Simulation summary

Q: What does r²SCAN+rVV10 give for the etch step *OH + *OH → *O + H2O(g) (H2O forming from OH and a neighbouring OH; once the site has reacted with 2 HBr) on bare bixbyite Y2O3(111) slab (lateral cell size: 1.94 nm²) (remark: the saddle may be that of another motion; so low a frequency is only rough)?
A: The TS imaginary frequency (lower bound) is 99 1/cm.

Task: estimate the r²SCAN+rVV10 result for the etch step (*O)SiF3 + ClF3(g) → *OClF2 + SiF4(g) (ClF3 breaking the last Si-O back bond; once the site has reacted with 1 HF) on F-terminated α-quartz SiO2(0001) (9.7 F/nm²) (lateral cell size: 1.44 nm²) (remark: the saddle covers only a later part of the step; so low a frequency is only rough).
Answer: TS imaginary frequency (lower bound) 75 1/cm

Task: estimate the r²SCAN+rVV10 result for the etch step (*Si)(*SiH)2Si• + CF3I(g) → (*Si)(*SiH)2SiI + CF3(g) (the dangling bond taking I from CF3I) on H-covered Si(110) with one adatom bound to each topmost Si (lateral cell size: 1.25 nm²) (remark: the saddle may be that of another motion; so low a frequency is only rough).
Answer: TS imaginary frequency (lower bound) 18 1/cm

Q: What does r²SCAN+rVV10 give for the etch step (*Ge)2(*GeH)Ge(OH) + H2O(g) + NH3(g) → (*Ge)(*GeH)Ge(OH)2 + *GeH + NH3(g) (H2O breaking the Ge-Ge back bond, with NH3 as the proton's relay) on Ge(100)-(2×1), with one H on each dimer atom (1.28 nm² cell)?
A: The TS imaginary frequency (lower bound) is 769 1/cm.

Task: estimate the r²SCAN+rVV10 result for the etch step (*N)Si(OH)3 + H2O(g) + H2O(g) → *NH + H2O(g) + Si(OH)4(g) (H2O breaking the last Si-N back bond, with a second H2O as the proton's relay; once the site has reacted with 2 H2O) on β-Si3N4(0001) with a mixed termination of 6.0 OH nm⁻² and 6.0 NH nm⁻² (lateral cell size: 1.50 nm²) (remark: the reference surface relaxed to a lower form; the surface is metastable, as it has a lower form).
Answer: TS imaginary frequency (lower bound) 986 1/cm

Q: What does r²SCAN+rVV10 give for the etch step SF4(g) → F (on 3 Mo) + SF3 (near the surface, with no covalent bond to it) (SF4 breaking its S-F bond) on monolayer MoS2, with one top S in 16 missing (1.40 nm² cell) (remark: so low a frequency is only rough)?
A: The TS imaginary frequency (lower bound) is 111 1/cm.

Task: estimate the r²SCAN+rVV10 result for the etch step (*C)3Si• + CH3Cl(g) → (*C)3SiCl + CH3(g) (the dangling bond taking Cl from CH3Cl) on (0001) face of 4H-SiC with one hydrogen atom bonded to every surface silicon atom (lateral cell size: 0.98 nm²) (remark: on the hexagonally stacked one of this polytype's two terraces; so low a frequency is only rough).
Answer: TS imaginary frequency (lower bound) 153 1/cm

Q: What does r²SCAN+rVV10 give for the etch step *AlCl2 + HCl(g) → *AlCl2-Cl + H (on 1 O) (HCl splitting its H-Cl bond; once the site has reacted with 2 HCl) on Al2O3 (amorphous, clean surface) (at a site with one Al that starts bonded to O at 1.84, O at 1.87, O at 1.90, Cl at 2.12 and Cl at 2.39 Å, 1.11 nm² cell) (remark: one patch of a glass that a learned potential made; so low a frequency is only rough)?
A: The TS imaginary frequency (lower bound) is 61 1/cm.